Simulation summary

Calculations on the (10-11) rhombohedral CuAl surface [R-3m] (4.8 Å film) with EAM (force field) yield a surface energy of 1.28 J m⁻².
With DFT (LDA), we obtain for the (100) surface of ZnO [P42/mnm] (11.0 Å film) a surface energy of 1.06 J m⁻².
With EAM (force field), we obtain for the (110) tetragonal Al<sub>2</sub>CuAg surface [P4mm] (8.0 Å film) a surface energy of 1.13 J m⁻².
Calculations on the (110) zinc blende InP surface [F-43m] (12.6 Å film) with SevenNet-0+D3(BJ) (machine-learned potential) yield a surface energy of 0.75 J m⁻². Experimentally, it has a surface energy of 0.86 J/m² ((110) face, fracture surface energy).
Calculations on the (110) surface plane of tiemannite (HgSe) (4.4 Å film) with DFT (PBE) yield a surface energy of 0.09 J m⁻².
With DFT (PBE), we obtain for the (001) monoclinic ordered Ta<sub>0.6</sub>Nb<sub>0.4</sub> surface [C2/m] (5.1 Å film) (remark: doubtful: it includes the strain energy of another functional's geometry) a surface energy of 2.44 J m⁻².
Calculations on the (11-20) trigonal AlIn<sub>2</sub>Sb<sub>2</sub>As surface [P3m1] (11.1 Å film) with PBE+D3(BJ) (remark: doubtful: it includes the strain energy of another functional's geometry) yield a surface energy of 0.60 J m⁻².
With CHGNet 0.3.0 (machine-learned potential), we obtain for the (001) monoclinic Rh<sub>3</sub>Te<sub>4</sub> surface [C2/m] (17.8 Å film) a surface energy of 0.49 J m⁻².
Calculations on the (111) surface of L12 Pd3Sn [Pm-3m] (9.2 Å film) with DFT (PBEsol) yield a surface energy of 1.42 J m⁻².
Calculations on the (0001) surface of C40 VSi2 [P6422] (4.2 Å film) with PW91 (remark: doubtful: it includes the strain energy of another functional's geometry) yield a surface energy of 2.02 J m⁻².
Calculations on the (100) orthorhombic PtPdGeSi surface [Pmn2<sub>1</sub>] (7.1 Å film) with PET-OMat-S (machine-learned potential) yield a surface energy of 1.14 J m⁻².
Calculations on the (11-20) trigonal Ga<sub>3</sub>AsSb<sub>2</sub> surface [P3m1] (4.2 Å film) with DFT (PBEsol) yield a surface energy of 0.47 J m⁻².